Computed values

Compound	Space group	System	Theory	Remark	Result
trigonal niobium(II) sulfide (NbS)	P3m1	substitutional Pb impurity at the Nb site, 1 out of 18	hybrid DFT (HSE06)	-	density of states within about 0.4 eV of the Fermi level 0.507 states/eV per atom
orthorhombic Sr2Ag5Zn5	Pmmm	substitutional Ba impurity at the Sr site (next to 10 Ag and 8 Zn), 1 out of 4	hybrid DFT (HSE06)	-	density of states within about 0.4 eV of the Fermi level 0.383 states/eV per atom
monoclinic Sn2GeSi	Pm	neutral vacant Sn site (site 3 of 6), periodic cell with 24 atoms	DFT (r2SCAN)	doubtful	density of states within about 0.4 eV of the Fermi level 0.196 states/eV per atom
orthorhombic Pd3Te2	Cmcm	-	DFT (r2SCAN)	-	density of states within about 0.4 eV of the Fermi level 0.529 states/eV per atom
tetragonal HfAlC2	P4/mmm	substitutional Zn impurity at the Al site, 1 out of 8	DFT-PBEsol	-	density of states within about 0.4 eV of the Fermi level 0.511 states/eV per atom
cubic InAu	Pm-3m	-	DFT (r2SCAN)	-	density of states within about 0.4 eV of the Fermi level 0.382 states/eV per atom; energy of mixing from Au and In in the Im-3m structure -134.5 meV/atom
tetragonal FeCoPdNi	P4mm	neutral vacant Pd site, periodic cell with 32 atoms	DFT (r2SCAN)	-	density of states within about 0.4 eV of the Fermi level 0.768 states/eV per atom; spin polarisation near the Fermi level -64.45 %; net spin moment of the cell 47.39 μB; largest spin moment on one atom 3.037 μB
tetragonal Zr3PdZn2	P4/mmm	-	OFR2	-	density of states within about 0.4 eV of the Fermi level 0.786 states/eV per atom